Calculated properties

CaF2-type PtIn₂ / LDA / electronic DOS in a window of about ±0.2 eV centered on the Fermi energy: 0.367 states/eV per atom / average Fermi velocity: 11.69 10⁵ m/s
MnO (P4₂/mmc, no. 131) / LDA (remark: not the ground state) / electronic DOS in a window of about ±0.2 eV centered on the Fermi energy: 0.575 states/eV per atom / average Fermi velocity: 2.852 10⁵ m/s / spin polarisation in the vicinity of the Fermi level: -0.73 % / largest local magnetic moment (spin contribution): 3.389 Bohr magnetons [experiment: MnO (phase not stated): ordered moment 4.58 μB (for Mn, type-II antiferromagnetic phase)]
Heusler FeCo₂Ge, at 7.5 GPa / PBE (remark: doubtful) / electronic DOS in a window of about ±0.2 eV centered on the Fermi energy: 0.817 states/eV per atom / spin polarisation in the vicinity of the Fermi level: -53.77 %
RuCoNi₂ (F4̄3m, no. 216) / PBE / electronic DOS in a window of about ±0.2 eV centered on the Fermi energy: 1.392 states/eV per atom / average Fermi velocity: 1.850 10⁵ m/s / spin polarisation in the vicinity of the Fermi level: -12.88 % / largest local magnetic moment (spin contribution): 1.850 Bohr magnetons
SmHfSi (I4/mmm, no. 139), at 4 GPa / PBE / electronic DOS in a window of about ±0.2 eV centered on the Fermi energy: 2.933 states/eV per atom / spin polarisation in the vicinity of the Fermi level: 76.77 % / largest local magnetic moment (spin contribution): 5.662 Bohr magnetons
L12 Ni₃Au / LDA / electronic DOS in a window of about ±0.2 eV centered on the Fermi energy: 1.726 states/eV per atom / spin polarisation in the vicinity of the Fermi level: -76.77 % / largest local magnetic moment (spin contribution): 0.459 Bohr magnetons
Ru₃Ir (Imm2, no. 44) / r²SCAN+rVV10 / electronic DOS in a window of about ±0.2 eV centered on the Fermi energy: 0.756 states/eV per atom / average Fermi velocity: 6.307 10⁵ m/s
W3MoN4 (Pmm2) / PBE / electronic DOS in a window of about ±0.2 eV centered on the Fermi energy: 0.517 states/eV per atom
Hf₂Zr₂NbN₅ (I4/mmm, no. 139), at 2.5 GPa / PBEsol / electronic DOS in a window of about ±0.2 eV centered on the Fermi energy: 0.303 states/eV per atom
TaTi₃Si₄ (Pmmm, no. 47) / WC / electronic DOS in a window of about ±0.2 eV centered on the Fermi energy: 0.558 states/eV per atom
BaSrGa8 (C2/m), +2% uniaxial strain along [100] / SCAN / electronic DOS in a window of about ±0.2 eV centered on the Fermi energy: 0.236 states/eV per atom
Ca₂CuO₂Cl₂ (I4/mmm, no. 139) / PBE / electronic DOS in a window of about ±0.2 eV centered on the Fermi energy: 0.124 states/eV per atom